| Formula | Space group | System | experimental value | Functional | Result |
|---|---|---|---|---|---|
| alpha-RbN3 | I4/mcm | - | bulk modulus 24 GPa | GGA-PBEsol | bulk elastic modulus 20 GPa |
| AsNbSe5 | P2_1/m, #11 | two-dimensional (2D) nanosheet, 1 monolayer | - | v2-sregTM | average DOS within approximately ±0.2 eV of the Fermi level 0.378 states/eV per atom |
| Ag2Al3Cu7 | Imm2, #44 | neutral copper-site vacancy (site 2 of 4), 36-atom host supercell | - | HSE06 hybrid DFT | average DOS within approximately ±0.4 eV of the Fermi level 0.221 states/eV per atom |
| (100) Rh2Zr surface | Pnma, #62 | thickness t = 5.5 Å | - | GGA-PBEsol | average DOS within approximately ±0.2 eV of the Fermi level 0.839 states/eV per atom |